Computed values

compound, case, method, remark, initial-state O 1s core-level binding energy shift relative to the O average in the defect-free film [eV], "ΔE_B(O 1s, initial state) with respect to the same site in the defect-free cell [eV]"
low-density non-crystalline InGaZnO4 (mass density 4.75 g/cm³), "O atom (bonded to 2 In and 2 Zn; 2.50 Å from the defect) at an O vacancy holding one H (charge +1; as H on metal; the missing O was bonded to 1 In and 3 Zn; nearest metals Zn at 1.9 Å, In at 1.9 Å, Zn at 2.0 Å, Zn at 3.1 Å and Zn at 3.2 Å)", r2SCAN, "not checked against measurements; a learned potential made the glass; without the cell's charged background, about 0.2 eV higher per unit of positive charge; with the core hole its sign may differ", 0.00, 0.21